First-principles data

crystal & symmetry & system & functional & theoretical E$_{gap}$ [eV] \\
\hline
H$_{2}$HgNCl & Pmma, #51 & -1% uniaxial strain along [010] & GW (G₀W₀@HSE06) & 5.12 \\